First-principles data

formula, system, theory, remark, A_dip(⁴⁷Ti) (A∥ = A_iso + 2A_dip) [MHz]
rutile TiO2, "missing O atom, charge 0, spin 1, about C1 symmetry, nucleus: Ti with 6 O at 1.98 to 2.05 Å, 5.45 Å from the atom with the most spin", PBEsol on HSE06 geometries, "hardly checked against measurements for such a metal; the orbital term is left out, and may be large", 3.38